Simulation summary

amorphous phase of In-Ga-Zn-O with 1:1:2 cation stoichiometry, O atom (bonded to 2 In and 2 Zn; 2.62 Å from the defect) at interstitial H (charge -1; as a hydroxyl; nearest metals Zn at 2.2 Å, In at 2.4 Å, Zn at 2.4 Å, Zn at 2.7 Å and Zn at 3.0 Å); r2SCAN (remark: such values missed their lab check; a learned potential made the glass; it may ionize in a larger cell; metals trap two of the electrons, and in HSE06 such forms are almost never as stable as charge +1); C_Q (e²qQ/h) of ¹⁷O -2.00 MHz; asymmetry parameter of the nuclear quadrupole interaction 0.74
cubic In2O3, Zn_In-H_i, on the In site with 6 O neighbours at a mean 2.19 Å, net spin 1 μB at charge +1 and 0 μB at charge 0, in a metastable form at charge +1; HSE06 (remark: such values missed their lab check); effective phonon energy ħΩ in charge state +1, along the +1/0 configuration coordinate 34 meV; Franck–Condon energy EFC in final charge state 0, from the ground-state geometry of initial charge state +1 0.60 eV; HR factor, q = 0, starting at the q = +1 geometry 13; effective phonon energy ħΩ in charge state 0, along the +1/0 configuration coordinate 37 meV; emission linewidth at 0 K for electron capture by the +1 charge state 0.42 eV
amorphous phase of In-Ga-Zn-O with 5:1:6 cation stoichiometry, Zn atom (bonded to 4 O; 3.09 Å from the defect) at an O vacancy with one H 2.7 Å away (charge -1; as H on metal; the missing O was bonded to 1 In and 3 Zn; the metals nearest to the vacant site are Zn at 1.6 Å, Zn at 1.8 Å, In at 2.0 Å, Zn at 2.2 Å and Zn at 3.1 Å); LAK on r2SCAN geometries (remark: such values missed their lab check; a learned potential made the glass; it may ionize in a larger cell; metals trap two of the electrons, and in HSE06 such forms are almost never as stable as charge +1); zinc-67 quadrupolar coupling C_Q -17.0 MHz
Zr2Al2O7 in the amorphous state, one triplet O2 molecule, at one cell's bottleneck, in a ring of 3 Al, 3 Zr and 6 O atoms, centred 0.66 Å from the nearest atom of the undisturbed glass, closest contact O to Zr 2.18 Å; r2SCAN+rVV10 (remark: not checked against measurements; a learned potential made the glass; bonds of the glass change; the search can miss sites where the gas takes an electron or reacts; for the intact gas, which may also react with the glass); energy barrier for permeation from the gas phase to the highest saddle point on the most favourable path through the glass 3.06 eV; ETS − E_min for diffusion (TS: highest point of the easiest path through the glass, min: lowest-energy site) 2.32 eV; zero-point energy correction to the permeation barrier 0.05 eV
Si, C_Si-S_Si, in its lowest form at each charge; HSE06; thermodynamic transition level ε(+1/0) relative to the valence band maximum at a hydrostatic volumetric strain of -1.5% 0.386 eV; thermodynamic transition level ε(+1/0) relative to the valence band maximum at a hydrostatic volumetric strain of +1.5% 0.427 eV; thermodynamic transition level +1/0 above the valence band edge for -2% biaxial strain on (001), in the most stable defect orientation 0.274 eV; thermodynamic transition level +1/0 above the valence band edge for +2% biaxial strain on (001), in the most stable defect orientation 0.269 eV; defect level E(+1/0) − Ev in the most stable orientation, uniaxially stressed along [110] to -1% strain 0.316 eV; defect level E(+1/0) − Ev in the most stable orientation, uniaxially stressed along [110] to +1% strain 0.367 eV
an extra Ni atom in amorphous sp²-bonded BN, Fermi level at mid-gap; PBEsol on r2SCAN geometries (remark: not checked against measurements; the glass is a bond-switching model); minimum-energy charge state q 0.00 e
NbB2 [P6/mmm], O bound to the B vacancy, O next to 1 B, including the vacancy's formation, O taken from H2O with release of H2, removed B referred to the pure element; r2SCAN+rVV10 on rescaled r2SCAN geometries (remark: not checked against measurements; the real crystal is probably full of vacancies, unlike this ideal one); dissolution energy neglecting zero-point vibrations 3.27 eV; ΔE_sol (with r2SCAN ZPE correction) 3.05 eV
Ge–O bond cleavage in Ge(OH)F2-OSiH3 (a cluster model of SiGe oxide) by H3PO4 in aqueous solution, 3 further explicit waters, etchant at 1 mol/L, associative path; PBE0-D3(BJ)/SMD//B3LYP-D4 (remark: this method missed its lab check); ΔG(separated reactants → reactant complex) at 25 °C 9.5 kJ mol⁻¹; Gibbs energy of activation for TS1 measured from the separated reactants (Ge-O formation and H transfer, 25 °C) 12.9 kJ mol⁻¹; free energy of intermediate 1 (adduct) at 25 °C with respect to the separated reactants -7.5 kJ mol⁻¹; relative free energy of TS2 at 25 °C (Ge-O bond formation, separated reactants taken as zero) 5.1 kJ mol⁻¹; Gibbs free energy change from the separated reactants to the second intermediate, an adduct, at 25 °C -12.9 kJ mol⁻¹; ΔG(separated reactants → adduct IM3) at 25 °C -4.6 kJ mol⁻¹
α-quartz SiO2(10-10) with 7.6 vicinal silanols per nm², after replacing 0.8 OH per nm² by Cl, reaction OH(surface) + HCl(g) → Cl(surface) + H2O(g), 1.31 nm² cell; r2SCAN+rVV10 (remark: not checked against measurements); integral reaction energy at this coverage, averaged from zero coverage 0.52 eV
amorphous InGaZnO4 bearing 6.9 OH groups per square nanometer, N atom (in C6H16HfN2; bonded to 2 C and Hf, and to Ga of the surface) of the adsorbed product of the step O-H* + O-Hf(NEtMe)3* → (O)2Hf(NEtMe)2* + HNEtMe (earlier: Hf(NEtMe)4 binds at O-H and loses NEtMe as HNEtMe), coverage 0.86 per nm²; r2SCAN ΔSCF on r2SCAN+rVV10 geometries (remark: not checked against measurements; one small patch, and a learned potential made the glass; the surface is metastable, as it has a lower form; the product may have lower forms); change in N 1s binding energy from its value for N bonded to 2 C and one Hf in tetrakis(ethylmethylamido)hafnium(IV) vapour 1.05 eV; N 1s initial-state shift vs. N bonded to 2 C and Hf in TEMAHf vapor 2.03 eV; screening contribution to the N 1s binding energy shift with respect to N bound to 2 C and Hf in gaseous TEMAH -0.98 eV
CH3 adsorbed on (110)-oriented, Al/Ir-terminated IrAl after prior adsorption of 2.9 CH2CHCH2 per nm², 1.02 nm² cell; rev-vdW-DF2 (remark: this method missed its lab check on clean surfaces); chemisorption or physisorption energy (negative if bound) -2.06 eV; change in adsorption energy relative to the clean surface (positive = weaker binding) -0.02 eV
m-HfO2, Ta_Hf-H_i, net spin 0 μB at charge 0 and 1 μB at charge -1; DD-r2SCAN; generalized coordinate change ΔQ, charge states 0/-1 1.81 amu^½ Å; largest atom displacement on changing charge state, 0/-1 0.17 Å